Relaxed structures from a DFT study of P substituting for Ni at the (111) twin boundary in MnP-type NiSi

They can include metastable forms and reference structures, such as a clean host or a free molecule. Learned potentials proposed many of the starting structures, and made any amorphous part.

A periodic cell (Ni119PSi120), relaxed in r2SCAN with the first 42 atoms held:
240
Lattice="10.3848 6.2326 0 -7.9396 6.2326 0 0 0 25.4229" pbc="T T T"
Ni 0.103 1.314 0
Ni -0.793 5.013 0
Ni 5.316 5.013 0
Ni -1.729 7.547 0
Ni 4.38 7.547 0
Ni 3.484 11.246 0
Si -4.029 7.242 1.133
Si 2.079 7.241 1.133
Si 8.188 7.241 1.133
Ni 2.18 2.553 1.3
Si -0.035 3.245 1.3
Si -2.482 4.264 1.333
Si 3.626 4.264 1.333
Ni 0.349 8.785 1.3
Ni 6.457 8.785 1.3
Si -1.867 9.478 1.3
Si 4.241 9.478 1.3
Si 1.794 10.497 1.333
Ni -4.705 5.041 1.553
Ni 1.403 5.041 1.553
Ni 7.512 5.041 1.553
Si -6.441 6.582 1.653
Si -0.333 6.581 1.653
Si 5.776 6.581 1.653
Si -6.441 6.582 23.769
Si -0.333 6.581 23.769
Si 5.776 6.581 23.769
Ni -4.705 5.041 23.87
Ni 1.403 5.041 23.87
Ni 7.512 5.041 23.87
Ni 2.18 2.553 24.123
Si -0.035 3.245 24.123
Si -2.482 4.264 24.09
Si 3.626 4.264 24.09
Ni 0.349 8.785 24.123
Ni 6.457 8.785 24.123
Si -1.867 9.478 24.123
Si 4.241 9.478 24.123
Si 1.794 10.497 24.09
Si -4.029 7.242 24.29
Si 2.079 7.241 24.29
Si 8.188 7.241 24.29
Ni -2.554 6.247 2.481
Ni 3.555 6.248 2.482
Ni 9.664 6.248 2.484
Ni -1.696 2.527 2.756
Ni -3.529 8.759 2.754
Ni 2.58 8.759 2.757
Si 2.138 2.177 3.501
Si 0.307 8.407 3.5
Si 6.414 8.406 3.499
Ni 0.427 3.696 3.669
Ni -1.404 9.929 3.661
Ni 4.704 9.928 3.67
Si -4.288 5.479 3.805
Si 1.818 5.484 3.805
Si 7.93 5.479 3.807
Si -1.823 4.499 3.885
Si 4.283 4.499 3.881
Si 2.455 10.732 3.884
Ni -6.52 6.243 4
Ni -0.414 6.243 4
Ni 5.696 6.241 3.997
Si -0.302 1.536 4.247
Si -2.135 7.769 4.239
Si 3.975 7.768 4.246
Ni -4.389 7.477 4.984
Ni 1.718 7.482 4.989
Ni 7.828 7.478 4.984
Ni -3.54 3.736 5.234
Ni 2.563 3.743 5.234
Ni 0.74 9.972 5.23
Si -1.52 9.673 5.943
Si 0.307 3.434 5.954
Si 4.587 9.669 5.956
Ni -1.403 4.964 6.171
Ni 4.709 4.967 6.162
Ni 2.879 11.197 6.173
Si -6.113 6.732 6.31
Si -0.006 6.728 6.311
Si 6.104 6.73 6.308
Si -3.655 5.727 6.389
Si 2.454 5.733 6.387
Si 8.563 5.728 6.387
Ni -0.428 1.263 6.535
Ni -2.265 7.5 6.526
Ni 3.849 7.498 6.533
Si -2.137 2.792 6.745
Si 3.972 2.801 6.73
Si 2.145 9.03 6.747
Ni -0.11 8.727 7.441
Ni 1.714 2.491 7.465
Ni 5.99 8.718 7.461
Ni -5.373 4.986 7.723
Ni 0.733 4.981 7.709
Ni 6.839 4.981 7.712
Si 4.576 4.7 8.443
Si -1.525 4.685 8.453
Si 2.752 10.919 8.459
Ni -3.253 6.218 8.71
Ni 2.856 6.221 8.706
Ni 8.968 6.21 8.703
Si 0.002 1.719 8.822
Si -1.831 7.973 8.785
Si 4.272 7.968 8.819
Si -5.481 6.986 8.888
Si 0.626 6.986 8.885
Si 6.733 6.975 8.891
Ni -2.248 2.523 9.031
Ni 3.867 2.529 9.01
Ni 2.023 8.761 9.039
Si -3.973 4.025 9.197
Si 2.138 4.054 9.203
Si 0.312 10.279 9.199
Ni -0.131 3.689 9.944
Ni 5.98 3.708 9.938
Ni 4.141 9.938 9.965
Ni -7.205 6.207 10.213
Ni -1.122 6.229 10.185
Ni 4.99 6.213 10.219
Si -3.263 5.804 11.037
Si 2.738 5.909 11.043
Si 8.888 5.875 11.044
Ni 7.144 7.41 11.141
Ni -4.982 7.432 11.158
Ni 1.011 7.432 11.167
Si 4.219 3.242 11.285
Si -1.186 8.199 11.305
Si 0.664 1.941 11.381
Si -1.782 2.932 11.404
Ni -4.013 3.663 11.412
Ni 2.023 3.709 11.415
Si 4.918 8.191 11.383
Si 2.468 9.22 11.411
Ni 0.246 9.915 11.413
Si -5.73 5.235 11.579
Si 0.293 5.224 11.582
Si 6.472 5.238 11.579
Ni -1.022 1.177 12.711
Ni -1.917 4.811 12.714
Ni 4.149 5.022 12.711
Ni 3.212 7.463 12.711
P -3.195 7.653 12.711
Ni 2.335 11.142 12.71
Si -5.729 5.234 13.843
Si 0.293 5.223 13.841
Si 6.472 5.237 13.845
Si 0.665 1.94 14.042
Si -1.782 2.93 14.02
Ni -4.014 3.662 14.011
Ni 2.022 3.708 14.006
Si 4.918 8.189 14.039
Si 2.467 9.22 14.011
Ni 0.245 9.912 14.009
Si 4.217 3.242 14.139
Si -1.187 8.197 14.117
Ni -4.982 7.431 14.263
Ni 1.011 7.431 14.255
Ni 7.145 7.409 14.284
Si -3.265 5.803 14.39
Si 2.738 5.908 14.379
Si 8.889 5.874 14.378
Ni -7.205 6.206 15.211
Ni -1.123 6.227 15.238
Ni 4.99 6.212 15.205
Ni -0.13 3.688 15.478
Ni 5.98 3.706 15.485
Ni 4.141 9.937 15.456
Si -3.973 4.023 16.226
Si 2.14 4.052 16.218
Si 0.312 10.278 16.223
Ni -2.247 2.521 16.392
Ni 3.868 2.528 16.412
Ni 2.023 8.76 16.383
Si -5.479 6.985 16.535
Si 0.626 6.984 16.537
Si 6.733 6.974 16.533
Si 0.002 1.717 16.601
Si -1.831 7.971 16.638
Si 4.271 7.967 16.605
Ni -3.252 6.216 16.716
Ni 2.856 6.219 16.717
Ni 8.968 6.208 16.72
Si -1.523 4.683 16.97
Si 4.577 4.698 16.98
Si 2.753 10.917 16.963
Ni -5.372 4.985 17.7
Ni 0.735 4.98 17.713
Ni 6.84 4.979 17.71
Ni 1.714 2.49 17.957
Ni -0.109 8.725 17.982
Ni 5.99 8.717 17.963
Si -2.136 2.791 18.678
Si 3.973 2.799 18.693
Si 2.146 9.029 18.675
Ni -0.427 1.262 18.888
Ni -2.264 7.497 18.898
Ni 3.849 7.497 18.891
Si -3.655 5.726 19.035
Si 2.455 5.733 19.035
Si 8.563 5.727 19.035
Si -6.112 6.731 19.113
Si -0.005 6.726 19.111
Si 6.105 6.729 19.115
Ni 2.879 11.197 19.249
Ni -1.402 4.963 19.252
Ni 4.71 4.966 19.261
Si 0.307 3.433 19.468
Si -1.52 9.672 19.48
Si 4.587 9.669 19.467
Ni -3.54 3.735 20.189
Ni 2.564 3.743 20.188
Ni 0.741 9.972 20.193
Ni -4.389 7.476 20.439
Ni 1.718 7.481 20.434
Ni 7.828 7.477 20.439
Si -0.302 1.537 21.176
Si -2.135 7.769 21.184
Si 3.975 7.768 21.177
Ni -6.519 6.243 21.422
Ni -0.413 6.243 21.422
Ni 5.697 6.241 21.425
Si -1.823 4.499 21.538
Si 4.283 4.499 21.542
Si 2.456 10.732 21.539
Si -4.287 5.478 21.618
Si 1.818 5.483 21.618
Si 7.93 5.478 21.617
Ni 0.427 3.695 21.754
Ni -1.404 9.928 21.762
Ni 4.704 9.928 21.754
Si 2.138 2.176 21.923
Si 0.306 8.406 21.923
Si 6.414 8.406 21.924
Ni -1.696 2.527 22.667
Ni -3.529 8.759 22.669
Ni 2.58 8.759 22.666
Ni -2.553 6.246 22.941
Ni 3.555 6.248 22.94
Ni 9.664 6.248 22.938

A periodic cell (Ni119PSi120), relaxed in r2SCAN with the first 42 atoms held:
240
Lattice="10.3848 6.2326 0 -7.9396 6.2326 0 0 0 25.4229" pbc="T T T"
Ni 0.103 1.314 0
Ni -0.793 5.013 0
Ni 5.316 5.013 0
Ni -1.729 7.547 0
Ni 4.38 7.547 0
Ni 3.484 11.246 0
Si -4.029 7.242 1.133
Si 2.079 7.241 1.133
Si 8.188 7.241 1.133
Ni 2.18 2.553 1.3
Si -0.035 3.245 1.3
Si -2.482 4.264 1.333
Si 3.626 4.264 1.333
Ni 0.349 8.785 1.3
Ni 6.457 8.785 1.3
Si -1.867 9.478 1.3
Si 4.241 9.478 1.3
Si 1.794 10.497 1.333
Ni -4.705 5.041 1.553
Ni 1.403 5.041 1.553
Ni 7.512 5.041 1.553
Si -6.441 6.582 1.653
Si -0.333 6.581 1.653
Si 5.776 6.581 1.653
Si -6.441 6.582 23.769
Si -0.333 6.581 23.769
Si 5.776 6.581 23.769
Ni -4.705 5.041 23.87
Ni 1.403 5.041 23.87
Ni 7.512 5.041 23.87
Ni 2.18 2.553 24.123
Si -0.035 3.245 24.123
Si -2.482 4.264 24.09
Si 3.626 4.264 24.09
Ni 0.349 8.785 24.123
Ni 6.457 8.785 24.123
Si -1.867 9.478 24.123
Si 4.241 9.478 24.123
Si 1.794 10.497 24.09
Si -4.029 7.242 24.29
Si 2.079 7.241 24.29
Si 8.188 7.241 24.29
Ni -2.552 6.246 2.482
Ni 3.56 6.249 2.483
Ni 9.671 6.248 2.475
Ni -1.691 2.522 2.752
Ni -3.528 8.761 2.755
Ni 2.588 8.758 2.756
Si 2.149 2.172 3.506
Si 0.317 8.399 3.493
Si 6.426 8.41 3.503
Ni -1.391 9.927 3.646
Ni 0.433 3.692 3.671
Ni 4.714 9.928 3.673
Si -4.278 5.479 3.814
Si 1.83 5.474 3.806
Si 7.941 5.478 3.802
Si -1.822 4.493 3.874
Si 4.297 4.502 3.885
Si 2.466 10.734 3.874
Ni -6.507 6.241 4.004
Ni -0.405 6.237 3.991
Ni 5.706 6.243 4.004
Si -0.294 1.53 4.237
Si -2.124 7.772 4.227
Si 3.986 7.771 4.247
Ni -4.373 7.476 4.998
Ni 1.734 7.478 4.98
Ni 7.835 7.47 4.988
Ni -3.526 3.738 5.248
Ni 2.586 3.734 5.236
Ni 0.756 9.966 5.216
Si -1.512 9.689 5.919
Si 0.331 3.409 5.952
Si 4.608 9.662 5.962
Ni -1.378 4.947 6.145
Ni 4.72 4.966 6.183
Ni 2.898 11.191 6.161
Si -6.084 6.715 6.327
Si 0.008 6.719 6.284
Si 6.113 6.741 6.321
Si -3.625 5.726 6.411
Si 2.472 5.73 6.379
Si 8.568 5.712 6.381
Ni -0.41 1.236 6.52
Ni -2.235 7.493 6.508
Ni 3.866 7.493 6.537
Si -2.122 2.765 6.745
Si 2.173 9.033 6.735
Si 3.982 2.797 6.756
Ni -0.08 8.743 7.396
Ni 1.739 2.475 7.474
Ni 6.008 8.731 7.493
Ni -5.337 4.975 7.729
Ni 0.747 4.973 7.692
Ni 6.836 4.981 7.72
Si -1.451 4.605 8.412
Si 2.766 10.909 8.442
Si 4.569 4.731 8.47
Si -1.92 8.267 8.638
Ni 2.853 6.229 8.72
Ni 8.964 6.189 8.685
Si 0.033 1.635 8.796
Ni -3.109 6.231 8.788
Si 0.67 7.011 8.764
Si 4.279 7.964 8.831
Si -5.431 6.955 8.91
Si 6.735 6.976 8.918
Ni -2.237 2.524 9.046
Ni 2.018 8.772 9.048
Ni 3.835 2.552 9.069
Si -3.909 4.082 9.227
Si 2.13 4.069 9.216
Si 0.298 10.277 9.202
Ni -0.063 3.567 9.893
Ni 4.172 9.936 9.944
Ni 5.923 3.802 10.012
P -1.126 6.6 10.127
Ni -7.184 6.155 10.199
Ni 4.97 6.245 10.257
Si 8.9 5.918 11.037
Si 2.69 5.891 11.064
Si -3.349 5.881 11.191
Ni -5.069 7.409 11.179
Ni 0.98 7.42 11.164
Ni 7.165 7.464 11.155
Si 0.649 1.896 11.361
Si -1.744 3.022 11.416
Si 4.241 3.015 11.435
Ni -3.971 3.692 11.428
Ni 2.027 3.692 11.421
Si 4.935 8.226 11.396
Si 2.482 9.221 11.402
Ni 0.28 9.965 11.407
Si 0.097 5.129 11.502
Si -1.261 8.393 11.528
Si -5.762 5.189 11.602
Si 6.483 5.303 11.608
Ni -1.058 1.225 12.716
Ni 4.111 4.945 12.704
Ni 3.218 7.462 12.705
Ni 2.325 11.155 12.707
Ni -2.941 7.491 12.773
Ni -1.995 4.879 12.858
Si 0.311 5.266 13.789
Si -5.785 5.237 13.861
Si 6.437 5.227 13.864
Si 0.619 1.983 14.041
Si 4.247 3.038 14.049
Ni -4.058 3.689 14.03
Ni 2.029 3.719 13.989
Si 2.445 9.226 14.014
Ni 0.223 9.912 14.011
Si -1.843 2.939 14.051
Si -1.224 8.196 14.095
Si 4.894 8.203 14.057
Ni -5.11 7.444 14.272
Ni 1.006 7.435 14.268
Ni 7.112 7.415 14.293
Si -3.382 5.903 14.416
Si 2.731 5.9 14.359
Si 8.861 5.881 14.366
Ni -7.245 6.233 15.211
Ni -1.138 6.21 15.219
Ni 4.96 6.224 15.208
Ni -0.17 3.724 15.454
Ni 5.94 3.712 15.487
Ni 4.119 9.943 15.475
Si -3.996 4.051 16.238
Si 2.109 4.057 16.202
Si 0.283 10.294 16.217
Ni -2.283 2.53 16.404
Ni 3.828 2.541 16.404
Ni 1.995 8.774 16.384
Si -5.507 6.992 16.534
Si 0.6 6.992 16.526
Si 6.703 6.981 16.538
Si -0.033 1.754 16.6
Si -1.866 7.968 16.621
Si 4.24 7.973 16.613
Ni -3.279 6.223 16.742
Ni 2.826 6.227 16.707
Ni 8.944 6.228 16.715
Si -1.555 4.69 16.97
Si 4.548 4.704 16.975
Si 2.724 10.934 16.965
Ni -5.406 4.991 17.715
Ni 0.706 4.993 17.696
Ni 6.814 4.986 17.71
Ni 1.688 2.501 17.954
Ni -0.142 8.728 17.96
Ni 5.962 8.724 17.969
Si -2.159 2.801 18.684
Si 3.951 2.799 18.684
Si 2.12 9.032 18.671
Ni -0.451 1.273 18.886
Ni -2.281 7.501 18.898
Ni 3.826 7.501 18.894
Si -3.679 5.734 19.044
Si 2.433 5.732 19.024
Si 8.542 5.736 19.029
Si -6.136 6.744 19.113
Si -0.024 6.737 19.109
Si 6.083 6.733 19.117
Ni -1.419 4.972 19.253
Ni 4.687 4.969 19.258
Ni 2.856 11.205 19.251
Si 0.29 3.445 19.466
Si -1.543 9.673 19.473
Si 4.561 9.675 19.473
Ni -3.561 3.743 20.191
Ni 2.548 3.745 20.187
Ni 0.72 9.978 20.182
Ni -4.405 7.483 20.441
Ni 1.704 7.481 20.432
Ni 7.811 7.482 20.437
Si -0.316 1.538 21.174
Si -2.145 7.772 21.181
Si 3.962 7.77 21.178
Ni -6.533 6.247 21.424
Ni -0.423 6.246 21.422
Ni 5.684 6.244 21.425
Si -1.835 4.5 21.535
Si 4.273 4.498 21.538
Si 2.442 10.732 21.534
Si -4.301 5.484 21.62
Si 1.809 5.485 21.617
Si 7.918 5.484 21.617
Ni 0.415 3.699 21.753
Ni -1.414 9.931 21.757
Ni 4.691 9.93 21.757
Si 2.125 2.181 21.924
Si 0.298 8.412 21.921
Si 6.403 8.41 21.925
Ni -1.702 2.529 22.668
Ni -3.534 8.761 22.671
Ni 2.573 8.761 22.669
Ni -2.557 6.247 22.939
Ni 3.55 6.247 22.938
Ni 9.659 6.247 22.936

A periodic cell (Ni119PSi120), relaxed in r2SCAN with the first 42 atoms held:
240
Lattice="10.3848 6.2326 0 -7.9396 6.2326 0 0 0 25.4229" pbc="T T T"
Ni 0.103 1.314 0
Ni -0.793 5.013 0
Ni 5.316 5.013 0
Ni -1.729 7.547 0
Ni 4.38 7.547 0
Ni 3.484 11.246 0
Si -4.029 7.242 1.133
Si 2.079 7.241 1.133
Si 8.188 7.241 1.133
Ni 2.18 2.553 1.3
Si -0.035 3.245 1.3
Si -2.482 4.264 1.333
Si 3.626 4.264 1.333
Ni 0.349 8.785 1.3
Ni 6.457 8.785 1.3
Si -1.867 9.478 1.3
Si 4.241 9.478 1.3
Si 1.794 10.497 1.333
Ni -4.705 5.041 1.553
Ni 1.403 5.041 1.553
Ni 7.512 5.041 1.553
Si -6.441 6.582 1.653
Si -0.333 6.581 1.653
Si 5.776 6.581 1.653
Si -6.441 6.582 23.769
Si -0.333 6.581 23.769
Si 5.776 6.581 23.769
Ni -4.705 5.041 23.87
Ni 1.403 5.041 23.87
Ni 7.512 5.041 23.87
Ni 2.18 2.553 24.123
Si -0.035 3.245 24.123
Si -2.482 4.264 24.09
Si 3.626 4.264 24.09
Ni 0.349 8.785 24.123
Ni 6.457 8.785 24.123
Si -1.867 9.478 24.123
Si 4.241 9.478 24.123
Si 1.794 10.497 24.09
Si -4.029 7.242 24.29
Si 2.079 7.241 24.29
Si 8.188 7.241 24.29
Ni -2.552 6.25 2.486
Ni 3.564 6.255 2.469
Ni 9.669 6.252 2.478
Ni 2.587 8.766 2.746
Ni -1.691 2.531 2.757
Ni -3.524 8.764 2.757
Si 2.146 2.176 3.501
Si 0.308 8.425 3.49
Si 6.434 8.425 3.51
Ni 0.439 3.699 3.653
Ni -1.397 9.941 3.669
Ni 4.715 9.943 3.665
Si -4.274 5.484 3.812
Si 1.828 5.492 3.79
Si 7.938 5.497 3.809
Si -1.81 4.504 3.894
Si 4.297 4.513 3.873
Si 2.461 10.736 3.88
Ni -6.513 6.246 4.002
Ni -0.404 6.255 3.982
Ni 5.71 6.253 3.997
Si -0.295 1.54 4.242
Si -2.122 7.778 4.245
Si 3.998 7.785 4.227
Ni 1.748 7.515 4.942
Ni -4.372 7.484 4.982
Ni 7.844 7.497 5.003
Ni 2.583 3.752 5.215
Ni 0.749 9.985 5.23
Ni -3.519 3.758 5.263
Si 0.321 3.45 5.936
Si 4.598 9.685 5.949
Si -1.507 9.687 5.951
Ni -1.378 4.987 6.182
Ni 4.731 4.985 6.156
Ni 2.882 11.203 6.172
Si 2.495 5.775 6.324
Si -6.096 6.725 6.302
Si 0.017 6.777 6.259
Si 6.119 6.753 6.313
Si -3.632 5.748 6.407
Si 8.566 5.736 6.394
Ni -0.43 1.285 6.536
Ni -2.244 7.517 6.536
Ni 3.875 7.521 6.518
Si 3.99 2.815 6.729
Si 2.146 9.026 6.739
Si -2.114 2.835 6.782
Ni 1.738 2.494 7.425
Ni -0.111 8.74 7.452
Ni 5.992 8.736 7.471
Ni 0.786 5.041 7.591
Ni -5.351 4.981 7.723
Ni 6.843 5.006 7.728
Si 4.58 4.737 8.44
Si 2.75 10.893 8.447
Si -1.365 4.784 8.528
Ni -3.212 6.231 8.722
Ni 2.83 6.242 8.698
Ni 8.963 6.218 8.723
Si 0.1 1.62 8.781
Si 4.265 7.97 8.817
Si -1.846 8.052 8.81
Si -5.441 6.986 8.861
Si 0.58 6.969 8.864
Si 6.728 7.005 8.902
Ni -2.199 2.556 9.039
Ni 3.861 2.554 9.013
Ni 2.005 8.755 9.029
Si 2.171 4.076 9.092
Si -3.915 4.056 9.198
Si 0.296 10.284 9.219
Ni 4.156 9.931 9.95
Ni 5.933 3.77 9.964
P -0.174 3.37 10.221
Ni -7.166 6.152 10.171
Ni 4.963 6.226 10.232
Ni -1.181 6.391 10.255
Si 2.714 5.85 11.04
Si -3.308 5.86 11.073
Si 8.907 5.901 11.07
Ni -5.039 7.413 11.109
Ni 1.014 7.434 11.114
Ni 7.133 7.405 11.143
Ni 1.907 3.681 11.315
Si 4.241 3.018 11.401
Ni -4.019 3.679 11.399
Si 4.907 8.206 11.378
Si -1.225 8.311 11.423
Si 2.469 9.221 11.397
Ni 0.264 9.952 11.428
Si -1.901 2.9 11.633
Si -5.738 5.21 11.59
Si 6.452 5.243 11.594
Si 0.233 5.332 11.604
Si 0.77 1.669 11.662
Ni 4.12 4.91 12.707
Ni 3.201 7.426 12.69
Ni -2.911 7.456 12.707
Ni -1.077 1.149 12.831
Ni -1.956 4.896 12.79
Ni 2.305 11.127 12.754
Si -5.78 5.196 13.854
Si 0.328 5.17 13.869
Si 6.433 5.19 13.854
Si 4.275 2.979 14.016
Ni -4.049 3.653 14.015
Ni 2.058 3.657 13.994
Si 4.891 8.164 14.046
Si 2.441 9.176 14.011
Ni 0.223 9.864 14.022
Si -1.831 2.953 14.122
Si -1.231 8.167 14.062
Si 0.615 1.936 14.154
Ni 0.999 7.377 14.248
Ni -5.107 7.406 14.259
Ni 7.112 7.384 14.31
Si 8.835 5.817 14.428
Si -3.375 5.874 14.376
Si 2.75 5.861 14.362
Ni -7.245 6.168 15.238
Ni -1.146 6.181 15.21
Ni 4.971 6.19 15.216
Ni -0.152 3.677 15.516
Ni 5.942 3.672 15.478
Ni 4.109 9.903 15.467
Si -3.995 4.025 16.221
Si 2.13 4.03 16.211
Si 0.277 10.247 16.23
Ni -2.285 2.501 16.43
Ni 3.834 2.507 16.395
Ni 1.993 8.732 16.387
Si 0.601 6.95 16.517
Si 6.706 6.948 16.549
Si -5.499 6.961 16.526
Si -0.036 1.691 16.644
Si -1.861 7.934 16.611
Si 4.246 7.94 16.607
Ni -3.275 6.191 16.725
Ni 2.835 6.195 16.714
Ni 8.938 6.178 16.755
Si -1.557 4.671 16.989
Si 4.559 4.67 16.972
Si 2.723 10.882 16.977
Ni -5.403 4.962 17.705
Ni 0.714 4.958 17.707
Ni 6.816 4.954 17.722
Ni 1.694 2.469 17.962
Ni -0.141 8.691 17.963
Ni 5.965 8.701 17.964
Si -2.155 2.777 18.7
Si 3.955 2.776 18.678
Si 2.119 9.003 18.677
Ni -0.448 1.241 18.91
Ni -2.279 7.476 18.894
Ni 3.831 7.479 18.892
Si -3.676 5.71 19.035
Si 2.438 5.713 19.029
Si 8.538 5.708 19.052
Si -6.131 6.712 19.112
Si -0.018 6.707 19.112
Si 6.084 6.713 19.122
Ni -1.416 4.948 19.265
Ni 4.693 4.945 19.258
Ni 2.859 11.177 19.256
Si 0.294 3.418 19.474
Si -1.539 9.646 19.475
Si 4.567 9.652 19.471
Ni -3.559 3.727 20.196
Ni 2.553 3.727 20.185
Ni 0.722 9.952 20.192
Ni -4.405 7.464 20.435
Ni 1.704 7.462 20.436
Ni 7.811 7.463 20.446
Si -0.313 1.528 21.187
Si -2.147 7.756 21.179
Si 3.962 7.758 21.178
Ni -6.531 6.234 21.425
Ni -0.422 6.232 21.425
Ni 5.686 6.232 21.429
Si -1.835 4.491 21.542
Si 4.274 4.489 21.537
Si 2.443 10.722 21.538
Si -4.299 5.472 21.619
Si 1.812 5.47 21.617
Si 7.918 5.466 21.622
Ni 0.418 3.687 21.758
Ni -1.414 9.915 21.759
Ni 4.692 9.919 21.755
Si 2.131 2.168 21.923
Si 0.298 8.395 21.925
Si 6.402 8.399 21.928
Ni -1.703 2.523 22.672
Ni -3.534 8.754 22.669
Ni 2.575 8.755 22.668
Ni -2.558 6.242 22.938
Ni 3.549 6.241 22.937
Ni 9.659 6.241 22.94
